First-principles data

Q: What does rev-vdW-DF2 give for CH2CNC(ads) → CH2C(ads) + CN(ads) on Rh(111) (remark: not checked against measurements)?
A: The reaction energy (each species adsorbed separately) is -0.42 eV.

Q: What does HSE06 give for interstitial F in zincblende Si$_{0.5}$Ge$_{0.5}$ (an ordered alloy, charge 0, spin 1/2, about Cs symmetry, nucleus: Si with 4 Ge at 2.40 to 2.41 Å, 5.99 Å from the atom with the most spin, mean of 6 alike) (remark: this charge is never the stable one; the isotropic part lacks core polarization)?
A: The principal ²⁹Si hyperfine value (smallest in size) is -10.2 MHz, the principal ²⁹Si hyperfine value (middle in size) is -10.6 MHz and the principal ²⁹Si hyperfine value (largest in size) is -12.0 MHz.

Q: What does LAK ΔSCF on r²SCAN geometries give for a Zn atom (neighbours O at 1.92, 1.93, 2.01 and 2.07 Å; nearest metal Ga at 3.07 Å; 2.28 Å from the defect) at interstitial H (charge +1; as a hydroxyl; nearest metals Zn at 2.3 Å, Ga at 2.4 Å, Zn at 2.7 Å, In at 2.8 Å and Ga at 2.9 Å) in amorphous In-Ga-Zn-O (In:Ga:Zn = 3:1:2) (remark: not checked against measurements; a learned potential made the glass; without the cell's charged background, about 0.2 eV higher per unit of positive charge)?
A: The core-level Zn 2p binding-energy shift (relative to its element's mean in the defect-free film) is 0.53 eV.

Q: What does r²SCAN+rVV10 give for a Pbcn HfO$_{2}$ (101) slab in vacuum (7 cation layers) (hkl relative to a 4.9 Å × 5.7 Å × 5.2 Å cell, unpassivated) (remark: not checked against measurements)?
A: The surface energy (mean of both faces) is 1.97 J/m2, the energy relative to the bulk monoclinic (P21/c) phase is 835.2 meV per cation, the energy of the crystal that it was cut from relative to the bulk monoclinic (P21/c) phase is 120.4 meV per cation and the magnitude of the difference between its faces' vacuum levels is 0.31 eV.

Task: estimate the r²SCAN result for a Si vacancy near the interface of SiO2 on the polar faces of 4H-SiC (0.7 Å into the 4H-SiC from interface 1, the Si face, (0001), of 4H-SiC against SiO2, at a site bonded to 3 C + 1 O) (remark: one site in one model; not converged with the cell's size; the same calculation in HSE06 missed its lab check).
Answer: effective correlation energy U (charge -3) 0.59 eV

Q: What does LDA give for Li and In co-doped wurtzite ZnO (4.17% and 4.17% of cation sites, respectively) (0 GPa, Zn$_{44}$Li$_{2}$In$_{2}$O$_{48}$ quasirandom supercell, single configuration, one polar domain) (remark: not checked against measurements)?
A: The elastic constant C11 is 208 GPa, the elastic constant C12 is 129 GPa, the elastic constant C13 is 115 GPa, the elastic constant C33 is 218 GPa and the elastic constant C44 is 36 GPa.

Task: estimate the rev-vdW-DF2 result for an ordered monolayer of the carboxylic acid C7H6O2 (R-COOH → RCOO* + ½ H2, R = phenyl) on clean ruthenium (0001) surface (coverage 4.54 molecules nm⁻², 2 per surface cell) (remark: not checked against measurements).
Answer: reaction energy per molecule (from the uncoated surface and the gas, negative if favourable) -1.69 eV, reaction energy per area (from the uncoated surface and the gas, negative if favourable) -7.7 eV/nm² and work function of the uncoated surface 5.33 eV

Task: estimate the LDA result for BaTiO$_{3}$ perovskite ((001) film, 0% epitaxial strain, R3m phase, pseudocubic a ≤ b, monodomain, at constant strain and T = 0 K) (remark: the same calculation in r2SCAN+rVV10 missed its lab check; the cell is polar, so this may be a frozen ferroelectric's response).
Answer: mean static permittivity 90.0, static permittivity normal to the film 90.6, static permittivity along a 89.7, static permittivity along b 89.7 and static permittivity along c 90.5

Q: What does transition-state theory on r²SCAN+rVV10 give for the reaction MoO2Cl2 → MoOCl2* + O* at a full inhibitor layer of hexanethiol (bound by HexSH → C6H13* + S* + ½ H2; 2.6 per nm²) on bare Mo(110) (1.54 nm² cell, gas at 10 Pa) (remark: not checked against measurements; from a constrained structure, not a true saddle; other bonds change too; the inhibitors move aside, over an unknown barrier; the product can fall back, so it assumes a further step that takes 1 s; with estimated vibrations)?
A: The log10 of the net rate per site in s⁻¹, ignoring competing reactions (250 °C) is 1.4, the log10 of the net rate per site in s⁻¹, ignoring competing reactions (400 °C) is 1.1 and the log10 of the net rate per site in s⁻¹, ignoring competing reactions (550 °C) is 0.8.

Q: What does r²SCAN on r²SCAN+rVV10 geometries give for the reaction Si-CH3 + CH3OH → Si-OCH3 + CH4 of one molecule with one Si-CH3 bond in Si$_{27}$C$_{18}$O$_{45}$H$_{54}$ supercell representing low-k OSG (SiCOH) with 2 terminal methyls per 3 Si (minimum encountered when sampling such bonds) (remark: barely checked against measurements; the glass is a bond-switching model; probably about 0.2 eV too low, to judge by coupled cluster on molecules)?
A: The transition-state energy (relative to the free gas and the empty glass) is 1.70 eV.

Task: estimate the r²SCAN result for ScNi (Pm$\bar{3}$m, no. 221) (DFT-r2SCAN optimised crystal structure).
Answer: mean Fermi velocity 6.36 ×10⁵ m/s

Q: What does ωB97M-V/SMD//B3LYP-D4 give for the wet-etch step in which aqueous HF$_{2}$⁻ and NH$_{4}$⁺ together break the Si-O bond of the SiO$_{2}$ model Si(OSiH$_{3}$)$_{3}$-OH (microsolvated by 3 additional H2O, c(preassociated etchant) = 1 mol/L, associative path) (remark: this method missed its lab check)?
A: The electronic energy of the product complex relative to the separated reactants is -77.4 kJ/mol.

Task: estimate the r²SCAN on HSE06 geometries result for a pair made of an O-site vacancy and Ge substituting for Al in α-Al$_{2}$O$_{3}$ (charge 0, spin 1/2, about C1 symmetry, nucleus: Al with 5 O at 1.85 to 1.97 Å, 2.91 Å from the atom with the most spin) (remark: the isotropic part lacks core polarization).
Answer: isotropic ²⁷Al hyperfine coupling a 326 MHz and axial ²⁷Al hyperfine coupling b (A∥ = a + 2b) 17.2 MHz

Q: What does r²SCAN+rVV10 give for substitutional Cl on the S site in freestanding 1T-SnS$_{2}$ monolayer?
A: The most stable charge with Fermi level in mid gap is 1 e.

Task: estimate the r²SCAN result for Bi-doped SiGe (F-43m, 7.3×10²⁰ cm⁻³, 3.12% of Si sites substituted) (ordered alloy, periodic dopants in charge state q = 0, undoped lattice parameters from r2SCAN, w/o SOC) (remark: not checked against measurements; the Fermi level is uncertain).
Answer: Fermi level above the conduction band edge 0.211 eV

Task: estimate the r²SCAN+rVV10 result for SiH4 adsorbed on α-cristobalite SiO2(101) with 4.9 Cl per nm² (coverage 0.61 per nm², intact).
Answer: deformation energy of the surface 0.00 eV, deformation energy of the adsorbate 0.00 eV, interaction energy of the deformed adsorbate and surface -0.22 eV, nonlocal dispersion term of the adsorption energy -0.14 eV, zero-point energy change on adsorption 0.04 eV and highest harmonic wavenumber of the adsorbate 2247 cm-1

Task: estimate the PBEsol on HSE06 geometries result for a pair made of a Ga-site vacancy and Si substituting for Ga in InGaZnO$_{4}$ (P2/m, no. 10) (Ga and Zn ordered in rows, charge -1, spin 1/2, about C1 symmetry, nucleus: Zn with 4 O at 1.97 to 2.00 Å, 2.0 Å from the atom with the most spin) (remark: this charge is never the stable one; the isotropic part lacks core polarization).
Answer: isotropic ⁶⁷Zn hyperfine coupling a -13.7 MHz and axial ⁶⁷Zn hyperfine coupling b (A∥ = a + 2b) -2.68 MHz

Task: estimate the LAK + Boltzmann transport with a constant relaxation time result for Ta$_{2}$Te$_{3}$ (C2/m, no. 12) (r²SCAN geometry, b < c < a setting) (remark: the same calculation in r2SCAN missed its lab check on Hall coefficients for a constant mean free path; without dispersion, so weakly bound layers or chains may lie too far apart; so anisotropic that a polycrystal's value can lie far from the mean).
Answer: ordinary weak-field Hall coefficient at 295 K (negative if electron-like) (averaged over directions) -8.85 ×10⁻¹⁰ m³/C

Q: What does PBE0-D3(BJ)//ωB97X-D3(BJ) give for the gas-phase dissociative electron attachment e⁻ + GeH3(SMe) → GeH3⁻ + SMe (remark: not checked against measurements)?
A: The thermochemical threshold energy at 0 K is 1.52 eV.

Task: estimate the r²SCAN+rVV10 result for wurtzite Al$_{0.75}$Sc$_{0.25}$N with 8.33% Ga on the cation sublattice ((0001)-oriented film at +2% biaxial strain, single Al$_{32}$Sc$_{12}$Ga$_{4}$N$_{48}$ special quasirandom structure).
Answer: mean Bader charge of Al 2.49 e, mean Bader charge of Ga 1.64 e, mean Bader charge of Sc 1.90 e and mean Bader charge of N -2.27 e

Task: estimate the binary-encounter-Bethe (BEB) theory on Hartree-Fock orbitals with an ωB97M-V threshold result for gaseous TiOF (name: fluorooxotitanium) (remark: not checked against measurements; its ionization threshold is unsure; Hartree-Fock's electronic state may differ from DFT's).
Answer: peak total electron-impact ionization cross section 6.14 Å² and electron energy at the peak of the ionization cross section 98 eV

Q: What does RPBE give for MoSi$_{2}$ (I4/mmm, no. 139) (C11b, uniaxial tension along [001] superimposed on a constant 8 GPa hydrostatic pressure, remaining stresses relaxed, stress and strain zeroed at the hydrostatic state) (remark: past the first instability in r2SCAN)?
A: The true tensile stress (at 12.5% tensile strain) is 36.0 GPa, the true tensile stress (at 15% tensile strain) is 38.4 GPa, the true tensile stress (at 17.5% tensile strain) is 39.5 GPa, the true tensile stress (at 20% tensile strain) is 40.0 GPa, the true tensile stress (at 22.5% tensile strain) is 39.7 GPa and the true tensile stress (at 25% tensile strain) is 38.8 GPa.

Q: What does scalar-relativistic PBE0 give for an isolated neutral Zr–Lu atom pair (lowest state found, impact parameter b = 0, vs. E$_{cm}$) (remark: not checked against measurements)?
A: The distance of closest approach (at 1000 eV) is 0.693 Å and the distance of closest approach (at 3000 eV) is 0.513 Å.

Task: estimate the r²SCAN with a full core hole result for the O atom (of those within 4 Å) whose 1s level changes most at an O vacancy (charge 0) in amorphous In-Ga-Zn-O (In:Ga:Zn = 2:1:1) (remark: such values missed their lab check; a learned potential made the glass; some sites may ionize in a larger cell; some sites include a lasting rearrangement of the glass).
Answer: shift of the onset of the O K-edge absorption (relative to the same atom without the defect, mean over 16 sites) -0.30 eV, shift of the onset of the O K-edge absorption (relative to the same atom without the defect, lowest of 16 sites) -1.14 eV, shift of the onset of the O K-edge absorption (relative to the same atom without the defect, highest of 16 sites) 0.25 eV, scatter (1σ) of the shift of the onset of the O K-edge absorption (over 16 sites) 0.32 eV, shift of the onset of the O K-edge absorption (relative to the same atom without the defect, mean over the 3 sites where it's bonded to 2 In and 1 Ga) -0.36 eV and shift of the onset of the O K-edge absorption (relative to the same atom without the defect, mean over the 4 sites where it's bonded to 2 In and 1 Zn) -0.64 eV